First-principles data

crystal	space group	case	method	remark	energy of the overall reaction per atom removed [eV]
F-terminated m-HfO$_{2}$(-111) (18.3 F nm⁻²)	-	reaction Hf* + 4 F* + HNMe2(g) → Hf vacancy + HfF3(NMe2)(g) + HF(g) at a top Hf atom (originally bonded to already come out onto the surface, 6.3 Å from its site, and has 6 F), on a reconstructed surface, cell area 1.31 nm²	ωB97M-V//r2SCAN+rVV10	r2SCAN+rVV10 missed its lab check on which materials etch; the surface has many rebuilt forms, and lower ones may exist; the surface is metastable, as it has a lower form	4.04
bulk crystalline InF$_{3}$	R-3c	etch reaction InF3(s) + 2 pyridine(g) → InF3(py)2(g) (py = pyridine)	HSE06-D3(BJ)//r2SCAN+rVV10	only r2SCAN+rVV10 has a lab check's verdict	0.64
bulk crystalline AlF$_{3}$	R-3c	etch reaction AlF3(s) + 2 HCOOH(g) → AlF(HCOO)2(g) + 2 HF(g)	rev-vdW-DF2//r2SCAN+rVV10	only r2SCAN+rVV10 has a lab check's verdict	2.75
SnF$_{4}$(001)	-	reaction Sn* + 4 F* + Ga(NMe2)3(g) → Sn vacancy + SnF3(NMe2)(g) + GaF(NMe2)2(g) at a top Sn atom (originally bonded to 6 F), cell area 1.65 nm²	r2SCAN+rVV10	this method missed its lab check on which materials etch	4.16